DFT results

When interstitial Cu at the core of the 30° Shockley partial dislocation with Ga core atoms in gallium(III) phosphide (F4̄3m) (Burgers vector 1/6⟨112⟩, line along ⟨110⟩, glide plane (111), core structure: glide set, with its core atoms paired along the line, one defect per 15.4 Å of line) is calculated with DFT-r2SCAN, the nearest-neighbour distance of Cu in the bulk, charge state +1 is 2.39 Å and the Löwdin charge of Cu in the bulk, charge state +1 is 0.88 e.
We ran DFT-r2SCAN on interstitial Cu at the core of the 30° Shockley partial dislocation with Te core atoms in cadmium(II) telluride (F4̄3m) (b = (1/6)⟨112⟩, line along ⟨110⟩, gliding on (111), most stable core structure found, 18.5 Å of dislocation line per defect) and found that its nearest-neighbour distance of Cu in the bulk, charge state +1 is 2.64 Å and its Löwdin charge of Cu in the bulk, charge state +1 is 0.50 e.
We ran DFT-PBEsol on substitutional Cu on the Zr site at a prismatic ⟨a⟩ edge dislocation in zirconium (P6₃/mmc) (dislocation with 1/3⟨11-20⟩ Burgers vector on the (11̄00) slip plane, line sense along [0001], supercell length 10.2 Å per defect along the line) and found that its Cu nearest-neighbour distance at the dislocation core is 2.71 Å, its Löwdin charge on Cu at the dislocation core is 0.58 e, its separation between the most favourable binding site and the centre of the dislocation core is 1.7 Å and its excess Voronoi volume of its most stable site in the clean dislocation core is -4.2 %.